Simulation summary

formula  system  theory  remark  result
F-terminated m-HfO2(-111) (18.3 F nm⁻²)  etch step HBr(g) → Br (on 1 Hf) + H (on 1 O), with the surface's Hf-F and Hf-F formed, and O-Hf and Hf-F parted (HBr splitting its H-Br bond, starting over Hf and O), 1.31 nm² cell  HSE06-D3(BJ)//r²SCAN+rVV10  not checked against measurements; a higher saddle may lie on the way; the saddle covers only a later part of the step; the saddle covers only part of the step; the surface is metastable, as it has a lower form  reverse barrier 0.09 eV
•Si≡Si_2O defect in the near-interface region of HfO2/SiO2 on (001)-oriented Si (structural model 2)  0.5 Å into the Si from interface 1, the upper (001) face of Si against SiO2, total charge 0, reaction: Si• + HF → Si-F + H  HISS  one path at one site in one model; the released atom ends up bonded, not free; an end point may not be fully relaxed; not checked against measurements  reverse barrier 3.29 eV
As_2O≡Ga• near Al2O3 on cation-terminated In0.5Ga0.5As(001)  0.5 Å into the In0.5Ga0.5As from interface 2, the lower cation-terminated (001) face of In0.5Ga0.5As against Al2O3, total charge 0, reaction: Ga• + H2S → Ga-SH + H  r²SCAN+rVV10  one path at one site in one model; the released atom ends up bonded, not free; the end is hardly a minimum; not checked against measurements  reverse barrier 0.02 eV; reaction energy (final less initial state) 0.88 eV
α-cristobalite SiO2 cut along the (101) plane and hydroxylated to 4.9 Q³ Si–OH groups per nm²  etch step (*O)3Si(SH) + HF(g) → (*O)2SiF(SH) + *OH (HF breaking the Si-O back bond), 1.63 nm² cell  rev-vdW-DF2//r²SCAN+rVV10  r2SCAN+rVV10 missed its lab check on barriers  reverse barrier 0.16 eV
H-terminated Si(110) (one H per surface Si atom)  etch step (*Si)(*SiH)2Si(OH) + H2O(g) + NH3(g) → (*SiH)2Si(OH)2 + *SiH + NH3(g) (H2O breaking the Si-Si back bond, with NH3 as the proton's relay), 1.25 nm² cell  HSE06-D3(BJ)//r²SCAN+rVV10  r2SCAN+rVV10 missed its lab check on barriers; a higher saddle may lie on the way; the saddle covers only a later part of the step; the saddle covers only part of the step  reverse barrier (from the adsorbed products) 1.33 eV
Si dangling bond back-bonded to three Si atoms near the SiO2/Si(001) interface  0.7 Å into the Si from interface 2, total charge 0, reaction: Si-H → bare Si + H in a nearby bond  RPBE  one path at one site in one model; the products have a lower arrangement; the same calculation in HSE06 missed its lab check  reverse barrier 0.25 eV; reaction energy (final less initial state) 1.85 eV
C adatom sitting over a second-layer C, with a dangling bond and three Si back-bonds, near the SiO2 interface on polar 4H-SiC faces  0.5 Å into the amorphous SiO2 from interface 1, the Si face, (0001), of 4H-SiC against SiO2, total charge 0, reaction: among the atoms of C• + H2O, a step that breaks Si-C and O-H and forms C-H  r²SCAN+rVV10  one path at one site in one model; a more direct path may be much lower; not checked against measurements  reverse barrier 3.27 eV
β-Si3N4(0001) surface with 6.0 NH2 groups and 6.0 NH groups per nm²  etch step (*N)2(*NH)Ge(NH2) + HCl(g) → (*N)2(*NH)GeCl + NH3(g) (HCl replacing NH2; Ge in place of the reacting Si atom), 1.50 nm² cell  RPBE//r²SCAN+rVV10  r2SCAN+rVV10 missed its lab check on barriers; a higher saddle may lie on the way; the saddle covers only a later part of the step; the saddle covers only part of the step  reverse barrier (from the adsorbed products) 1.42 eV
threefold-coordinated Si atom bonded to one Ge, one O and one Si near the interface of SiO2 with Si0.5Ge0.5(001) pseudomorphically strained to Si  0.7 Å into the Si0.5Ge0.5 from interface 2, total charge 0, reaction: Si• + H2O → Si-OH + H  r²SCAN+rVV10  one path at one site in one model; the released atom ends up bonded, not free; the bonds that change differ from those named; only one step of a longer route, starting from an intermediate; not checked against measurements  reverse barrier 0.83 eV
Ga dangling bond with two Sb and one O back-bond near the Al2O3/Ga-terminated GaSb(001) interface  0.2 Å into the GaSb from interface 1, the upper cation-terminated (001) face of GaSb against Al2O3, total charge +1, reaction: Ga-H + H on an anion → bare Ga + H2  HSE06  one path at one site in one model; not checked against measurements  reverse barrier 0.22 eV
fluorinated anatase TiO2(101) carrying 5.2 on-top (terminal) and 5.2 bridging F per square nanometre  etch step *TiF + *O + HF(g) + H2O(g) → *TiF-F + *O-H + H2O(g), where F is shared with Ti (HF splitting its H-F bond over TiF and O, with H2O as the proton's relay), at a site with one Ti that starts bonded to O at 1.86, O at 1.93, O at 1.93, O at 1.96, O at 2.00 and F at 1.98 Å, 1.16 nm² cell  RPBE//r²SCAN+rVV10  not checked against measurements; a barrierless path may exist; a higher saddle may lie on the way; the product is barely a minimum; the saddle covers only a later part of the step; the saddle covers only part of the step  reverse barrier (from the adsorbed products) 0.05 eV
an S vacancy near the interface of amorphous HfO2 on monolayer MoS2  1.5 Å into the monolayer MoS2 from interface 2, total charge +1, reaction: H in the S vacancy → the vacancy + H on a nearby anion  HISS  one path at one site in one model; the products have a lower arrangement; not checked against measurements  reverse barrier 2.72 eV; reaction energy (final less initial state) -0.96 eV